According to GGA-PBEsol, Nb4 Rh1(10-11) (R-3m) (film 11.4 angstroms in thickness) has an electronic DOS in a window of about ±0.2 eV centered on the Fermi energy of 1.058 states/eV per atom. At the vdW-DF2 level, Al6 Co5 Cu1(010) (Cmmm) (film 18.2 angstroms in thickness) shows an electronic DOS in a window of about ±0.2 eV centered on the Fermi energy of 0.554 states/eV per atom, a spin polarisation of the electronic states near the Fermi level of 5.63 % and a highest spin magnetic moment among all atomic sites of 0.166 μB. According to vdW-DF2, Nb1 Si1 Y1(100) (I4/mmm) (film 5.9 angstroms in thickness) has an electronic DOS in a window of about ±0.2 eV centered on the Fermi energy of 1.154 states/eV per atom. At the HSE level, Al2 Ni1 Pt1 Ti2(11-20) (P-6m2) (film 8.7 angstroms in thickness) shows an electronic DOS in a window of about ±0.2 eV centered on the Fermi energy of 0.642 states/eV per atom. According to GGA-PBEsol, the (100) surface of Cu2FeSnS4 (I-42m) (8.1 Å film) (remark: not the ground state) has an electronic DOS in a window of about ±0.2 eV centered on the Fermi energy of 0.585 states/eV per atom, a spin polarisation of the electronic states near the Fermi level of -0.41 % and a highest spin magnetic moment among all atomic sites of 2.941 μB. According to rev-vdW-DF2, Ge1 Mo2 Si3(110) (P4mm) (film 4.6 angstroms in thickness) has an electronic DOS in a window of about ±0.2 eV centered on the Fermi energy of 0.740 states/eV per atom. According to r²SCAN, the (11-20) surface of TiTaAlN (P-6m2) (6.0 Å film) has an electronic DOS in a window of about ±0.2 eV centered on the Fermi energy of 0.562 states/eV per atom. According to r2SCAN+rVV10, Sn7 Y3(100) (Cmmm) (film 8.7 angstroms in thickness) has an electronic DOS in a window of about ±0.2 eV centered on the Fermi energy of 0.353 states/eV per atom. According to HSE03, the (100) surface of Sc5PSe4 (I4/m) (4.3 Å film) (remark: doubtful) has an electronic DOS in a window of about ±0.2 eV centered on the Fermi energy of 0.455 states/eV per atom. According to GGA-PBEsol, Bi1 Sb4 Sn5 (I4/mmm) has an electronic DOS in a window of about ±0.2 eV centered on the Fermi energy of 0.549 states/eV per atom. At the r²SCAN level, a (0001) surface slab of Ag3 Au2 (~12 Å thick ({111} of the parent cubic lattice), outermost Ag replaced by Pd) shows an electronic DOS in a window of about ±0.2 eV centered on the Fermi energy of 0.523 states/eV per atom. According to r²SCAN, Ag1 Y5(110) (P4/mmm) (film 5.0 angstroms in thickness) has an electronic DOS in a window of about ±0.2 eV centered on the Fermi energy of 2.009 states/eV per atom. At the LDA level, Co4 Fe1 Ni4(001) (I4/mmm) (film 5.2 angstroms in thickness) shows an electronic DOS in a window of about ±0.2 eV centered on the Fermi energy of 1.554 states/eV per atom, a spin polarisation of the electronic states near the Fermi level of -73.59 % and a highest spin magnetic moment among all atomic sites of 3.060 μB. According to LDA, Co4Pd2Ni (R3m) has an electronic DOS in a window of about ±0.2 eV centered on the Fermi energy of 1.207 states/eV per atom, a spin polarisation of the electronic states near the Fermi level of -67.45 % and a highest spin magnetic moment among all atomic sites of 1.748 μB. At the r2SCAN+rVV10 level, beta-TiCu4(001) (film 19.2 angstroms in thickness) shows an electronic DOS in a window of about ±0.2 eV centered on the Fermi energy of 0.482 states/eV per atom. At the r2SCAN+SOC level, Cu2 Pt1(001) (I41/amd) (film 5.6 angstroms in thickness) shows an electronic DOS in a window of about ±0.2 eV centered on the Fermi energy of 0.660 states/eV per atom.